Calculated properties

| crystal | symmetry | system | experiment | method | remark | surface energy [J/m2] |
|---|---|---|---|---|---|---|
| Fr3RbPt2BiSb3 (100) | Pm | - | - | r2SCAN+rVV10 | may be polar | 0.3 |
| Mn3PdF8 (12-32) | R-3 | - | - | r2SCAN | may be polar | 0.7 |
| PbNiO3 | R3c | (11-20) surface | - | r2SCAN | - | 1.0 |
| Cs2Au3 (013) | Immm | - | - | r2SCAN | - | 0.3 |
| BaHgICl (001) | P4/nmm | - | - | r2SCAN | - | 0.0 |
| Co2RuBe3 (20-1) | C2/m | - | - | r2SCAN | - | 2.5 |
| Rb3AuO | Pnma | (102) surface | - | r2SCAN | - | 0.2 |
| Li5MgNi2ScIrO10 (100) | C2 | - | - | r2SCAN | perhaps lowered by a distortion | 1.7 |
| KTlHg2Te4 (100) | I-42m | - | - | r2SCAN+rVV10 | perhaps lowered by a distortion | 0.2 |
| AgHg2Si2F13 | P-1 | (10-1) surface | - | r2SCAN | - | 0.2 |
| ordered Na0.5Li1.5S (0001) | P-3m1 | - | - | r2SCAN | - | 0.4 |
| Be4SiN4 (10-10) | P6_3mc | - | - | r2SCAN | - | 1.8 |
| boron oxide (100) | Cc | - | B2O3 (phase not stated): mean surface energy 0.096 J/m² (solid) | r2SCAN | - | 0.8 |
| Cu3Ga3Al2P2Se6 | I-43m | (110) surface | - | r2SCAN+rVV10 | - | 0.7 |
| Ag3CuTeS | P21/m | (10-2) surface | - | r2SCAN+rVV10 | - | 0.5 |
| LuMg(NO3)5 | P1 | (110) surface | - | r2SCAN | - | 0.2 |
| CuCr4VS8 (01-11) | P3m1 | - | - | r2SCAN | may be polar | 0.7 |
| SbB3O6 (111) | C2 | - | - | r2SCAN+rVV10 | - | 0.8 |
| CuMgCdInSe4 (110) | I-4 | - | - | r2SCAN+rVV10 | - | 0.9 |
| B8 magnesium telluride (10-10) | - | - | - | r2SCAN+rVV10 | - | 0.6 |
| MnCoAl (102) | P4mm | - | - | r2SCAN | - | 2.2 |
| Mn2Fe3Al3 (001) | Immm | - | - | r2SCAN | - | 1.9 |
| CuMgZnInSe4 (102) | I-4 | - | - | r2SCAN+rVV10 | - | 0.6 |
| TiW7 | Im-3m | (321) surface | - | r2SCAN | - | 3.7 |